{"formula": "AuIn4Rh", "sg": "P4/mmm, No. 123", "case": "(101)-oriented surface, 7.4 Å film", "xc": "DFT-HSE06", "remark": "doubtful", "density of electronic states g(E) within roughly 0.2 eV on either side of the Fermi level [states/eV per atom]": 0.403}
{"formula": "SnSeTe", "sg": "Pnma", "case": "(110) surface, 7.8 Å film", "xc": "DFT-r2SCAN", "density of electronic states g(E) within roughly 0.2 eV on either side of the Fermi level [states/eV per atom]": 0.378}
{"formula": "Co4NiPd", "sg": "Amm2, No. 38", "case": "(110)-oriented surface, 6.4 Å film", "xc": "DFT-HSE06", "remark": "doubtful: the cells may be in different spin or electronic states, so their differences needn't come from the stated change", "density of electronic states g(E) within roughly 0.2 eV on either side of the Fermi level [states/eV per atom]": 0.197, "DOS spin polarization near EF [%]": 1.01, "maximum local spin moment [μ_B]": 2.251}
{"formula": "Sc3Zn4Al2", "sg": "C2/m", "case": "(001) surface, 21.8 Å film", "xc": "N12", "density of electronic states g(E) within roughly 0.2 eV on either side of the Fermi level [states/eV per atom]": 0.651}
{"formula": "Cu2In4Sr3", "sg": "C2/m, No. 12", "case": "(110)-oriented surface, 12.9 Å film", "xc": "DFT-HSE06", "remark": "doubtful: the cells may differ in a second way, such as a distortion that only some of them made, so their differences needn't come from the stated change", "density of electronic states g(E) within roughly 0.2 eV on either side of the Fermi level [states/eV per atom]": 0.594}
{"formula": "AgAlSc4Zn2", "sg": "R-3m, No. 166", "case": "(10-10)-oriented surface, 6.8 Å film", "xc": "DFT (LDA)", "density of electronic states g(E) within roughly 0.2 eV on either side of the Fermi level [states/eV per atom]": 1.146}
{"formula": "zirconium carbosulfide MAX phase", "case": "(11-20)-oriented surface, 5.1 Å film", "xc": "DFT (LDA)", "density of electronic states g(E) within roughly 0.2 eV on either side of the Fermi level [states/eV per atom]": 0.490}
{"formula": "Sr2AlO4", "sg": "I4/mmm", "case": "(001) surface, 12.4 Å film", "xc": "BLYP", "density of electronic states g(E) within roughly 0.2 eV on either side of the Fermi level [states/eV per atom]": 1.079}
{"formula": "Cu3Ni2Y2", "sg": "C2/m, No. 12", "case": "(100)-oriented surface, 4.4 Å film", "xc": "DFT-HSE06", "density of electronic states g(E) within roughly 0.2 eV on either side of the Fermi level [states/eV per atom]": 0.333}
{"formula": "orthorhombic PdTi martensite", "case": "(100)-oriented surface, 11.3 Å film", "xc": "DFT-r2SCAN", "density of electronic states g(E) within roughly 0.2 eV on either side of the Fermi level [states/eV per atom]": 1.251}
{"formula": "tetragonal Heusler FeRh2Sn", "case": "(100)-oriented surface, 6.1 Å film", "xc": "SOGGA", "density of electronic states g(E) within roughly 0.2 eV on either side of the Fermi level [states/eV per atom]": 1.002, "DOS spin polarization near EF [%]": -51.98, "maximum local spin moment [μ_B]": 3.209}
{"formula": "AgCa5Pd4", "sg": "P4/mmm, No. 123", "case": "(101)-oriented surface, 10.3 Å film", "xc": "DFT-r2SCAN", "density of electronic states g(E) within roughly 0.2 eV on either side of the Fermi level [states/eV per atom]": 0.445}
{"formula": "IrSi2Ti2", "sg": "C2/m, No. 12", "case": "(010)-oriented surface, 7.7 Å film", "xc": "DFT-r2SCAN", "density of electronic states g(E) within roughly 0.2 eV on either side of the Fermi level [states/eV per atom]": 0.788}
{"formula": "In2SnSrZn", "sg": "I4mm, No. 107", "case": "(100)-oriented surface, 4.7 Å film", "xc": "r2SCAN+D3(BJ)", "remark": "doubtful", "density of electronic states g(E) within roughly 0.2 eV on either side of the Fermi level [states/eV per atom]": 0.569}
{"formula": "NiRu4Y5", "sg": "P4/mmm, No. 123", "case": "(110)-oriented surface, 9.5 Å film", "xc": "DFT-PBEsol", "remark": "doubtful", "density of electronic states g(E) within roughly 0.2 eV on either side of the Fermi level [states/eV per atom]": 0.964}
{"formula": "AlBiS2", "sg": "P2/c, No. 13", "xc": "DFT-PBEsol", "density of electronic states g(E) within roughly 0.2 eV on either side of the Fermi level [states/eV per atom]": 0.105}